Within r²SCAN, the (110) surface of Sc2PtSn in P4/mmm (4.6 Å film) is found to have a surface energy γ of 1.0 J/m².
Within LDA (VWN), the (10-10) facet of Mo2Zn in P-3m1 (19.1 Å film) is found to have an average DOS within approximately ±0.2 eV of the Fermi level of 0.642 states/eV per atom.
The (11-20) surface of Hg2Zn2S3Te in P3m1 (10.1 Å film) was studied in r²SCAN, where its mean nearest-neighbor separation equals 2.411 Å, its separation of the film's two opposite outermost atomic planes equals 9.707 Å and its separation of the closest pair of atoms equals 2.252 Å.
V2S in P4/nmm was studied in HSE06+D3(BJ), where its calculated energy gap equals 0.0 eV.
Within HSE06, Ru substituting for Rh in Mg2RhAl3 in R-3m (1 in 4) is found to have a substitution energy of 0.7 eV.
aluminum selenide in P3m1 was studied in LDA, where its formation energy from the elements equals -0.8 eV atom⁻¹. Experimentally, Al2Se3 (phase not stated) has a formation enthalpy of -135 kcal/mol (298 K).
Va_La^{0} (next to 1 La, 12 Pt and 3 Zn) in La3Pt8Zn in Cm (36-atom cell) was studied in PBEsol, where its average outward movement of the atoms coordinating the defect site equals -0.264 Å and its greatest distance moved by any host atom equals 1.248 Å.
TiSbTe in Immm was studied in PET-MAD-S 1.6 (machine-learned potential) (remark: without LO-TO splitting), where its highest-frequency Γ mode without LO–TO splitting equals 269 1/cm.
The (100) facet of In2Ga3P5 in I-4m2 (4.0 Å film) was studied in r²SCAN, where its ionisation energy equals 5.5 eV.
Within HSE06, KLaCdF6 in P-6 (remark: doubtful) is found to have a m_h* (harmonic average over directions) of 6.876 m_e.
Zn_i^{0} in Sr4Zn in I4/mmm (25-atom cell) was studied in HSE12s, where its average DOS within approximately ±0.4 eV of the Fermi level equals 0.937 states/eV per atom.
Within LDA, the (10-11) facet of Pt3Zn2 in R-3m (9.7 Å film) (remark: doubtful: it includes the strain energy of another functional's geometry) is found to have a surface energy γ of 2.4 J/m².
A neutral O interstitial in Ti2Pt9Ge in P4/mmm (24-atom cell) was studied in LDA, where its average DOS within approximately ±0.4 eV of the Fermi level equals 0.605 states/eV per atom.
Within optB86b-vdW, the (110) facet of V2MoMn in Fm-3m (8.3 Å film) is found to have an average DOS within approximately ±0.2 eV of the Fermi level of 0.971 states/eV per atom.
Hf2WAl3 in R-3m was studied in r²SCAN, where its stiffness matrix element C33 equals 295.5 GPa, its stiffness matrix element C44 equals 118.4 GPa, its VRH Poisson's ratio equals 0.220, its longitudinal wave speed c_L in a polycrystal equals 5.466 km/s, its polycrystalline shear wave velocity equals 3.273 km/s and its Debye temperature from elastic constants equals 415.9 K.
Within vdW-DF-C09, P_i^{0} in Ti4P3 in I-43d (28-atom cell, P-rich) (remark: doubtful: it includes the strain energy of another functional's geometry) is found to have a defect formation enthalpy ΔH_f of 3.7 eV.
Ti_Ir (site 1 of 2) in NbIr in Pmma (1 in 12) was studied in AM05 (remark: doubtful: it includes the strain energy of another functional's geometry), where its substitution energy equals 1.3 eV.
Within r²SCAN, Ga_Al (site 2 of 2) in BaAl4O7 in Pmn2_1 (12.5% Ga) is found to have a median of the energy distribution of optical transitions of 11.80 eV.
Sc_Ir^{0} in ScTiIrNi in F-43m (32-atom cell) was studied in PBEsol, where its average DOS within approximately ±0.4 eV of the Fermi level equals 0.959 states/eV per atom.
The (100) facet of U2Ir2Sn in P4/mbm (11.4 Å film) was studied in PBEsol, where its average DOS within approximately ±0.2 eV of the Fermi level equals 2.220 states/eV per atom, its electron spin polarization in an energy window around E_F equals 60.08 % and its max. atomic spin moment m_s equals 1.917 μB.
Ge_Cr (12-fold site) in Cr23C6 in Fm-3m (1 in 23) was studied in HSE03, where its average DOS within approximately ±0.4 eV of the Fermi level equals 0.521 states/eV per atom.
Within LDA, ScPbIO6 in P312 is found to have a calculated smallest direct gap of 1.739 eV.
Within LDA, MgCd2Y3Cu3 in Amm2 is found to have a volume of 20 Å³/atom.
Within HSE06, Al_In in Sc3InGaN5 in Imm2 (1 in 5) is found to have a calculated maximum bandgap in the neighbourhood of the Fermi energy of 2.143 eV and a calculated ε(lowest unoccupied) − ε(highest occupied) of 2.143 eV.